the reaction SiH2Cl2* → SiHCl2* + H* on Si-terminated IrSi(011) (axes b < a < c) precovered with 4.4 PF3 per nm², 1.57 nm² cell
functional: harmonic transition-state theory on RPBE//rev-vdW-DF2
300 °C reverse rate constant per site at unit coverages, log10(k/s⁻¹): 7.3
log10 of the reactive sticking coefficient at 300 °C, neglecting site blocking by the layer: -20.4

dissociation of adsorbed Al(CH3)I2 into adsorbed Al(CH3)I and I on Mo(110)
functional: harmonic transition-state theory on r²SCAN+rVV10//rev-vdW-DF2
remark: the same calculation in rev-vdW-DF2 missed its lab check on barriers; an adsorbate has partly split; a pose with a barely broken bond is lower
300 °C reverse rate constant per site at unit coverages, log10(k/s⁻¹): 8.7

elementary step SiI3N(CH3)2* → N(CH3)2* + SiI3* over the Si termination of C49-TiSi2(021) indexed with a < c < b
functional: harmonic transition-state theory on r²SCAN+rVV10//rev-vdW-DF2
remark: the same calculation in rev-vdW-DF2 missed its lab check on barriers; the surface itself rearranges; an adsorbate has partly split; only an estimate, as no saddle converged
300 °C reverse rate constant per site at unit coverages, log10(k/s⁻¹): -10.7

elementary step SiH2I2* → SiH2I* + I* on NbSi2(10-12) (Si termination) with CH3 pre-adsorbed at 7.8 per nm², A = 1.53 nm²
functional: harmonic transition-state theory on r²SCAN+rVV10//rev-vdW-DF2
remark: the same calculation in rev-vdW-DF2 missed its lab check on clean surfaces' barriers; the surface itself rearranges; an adsorbed state may be short-lived; the saddle has no imaginary mode on a rigid slab; the layer rearranges into a higher form than its reference, and a lower one may exist; may include a further rebuilding of the surface; an earlier saddle may be higher
300 °C reverse rate constant per site at unit coverages, log10(k/s⁻¹): -1.8

the reaction Co(CH3CH(CH2)NC(CH3)NCH(CH3)CH3)* → Co* + CH3CH(CH2)NC(CH3)NCH(CH3)CH3* on Co/Si-terminated CoSi(100) precovered with 15.4 Si per nm², 1.56 nm² cell
functional: harmonic transition-state theory on rev-vdW-DF2
remark: this method missed its lab check on clean surfaces' barriers; the surface itself rearranges; the layer rearranges into a lower form than its reference; an adsorbed state may be short-lived; the layer is metastable
300 °C reverse rate constant per site at unit coverages, log10(k/s⁻¹): -0.5

reaction NH* + O* → OH* + N* on Al/Cu-terminated θ-CuAl2(101)
functional: harmonic transition-state theory on RPBE//rev-vdW-DF2
remark: the surface itself rearranges; a lower minimum than the products' lies just after the saddle
300 °C reverse rate constant per site at unit coverages, log10(k/s⁻¹): 7.1

elementary step Ti(NH2)(HI)I2* → Ti(NH2)I2* + HI* on TiN(100) with mixed N/Ti termination
functional: harmonic transition-state theory on optB88-vdW//rev-vdW-DF2
remark: the same calculation in rev-vdW-DF2 missed its lab check on barriers; no saddle was found on the path
300 °C reverse rate constant per site at unit coverages, log10(k/s⁻¹): 13.1

N2O* → NO* + N* on EtCp-precovered Ir(111) (1.9 EtCp/nm²), A = 1.61 nm²
functional: harmonic transition-state theory on r²SCAN+rVV10//rev-vdW-DF2
remark: the same calculation in rev-vdW-DF2 missed its lab check on clean surfaces' barriers; the layer rearranges into a lower form than its reference
300 °C reverse rate constant per site at unit coverages, log10(k/s⁻¹): -2.0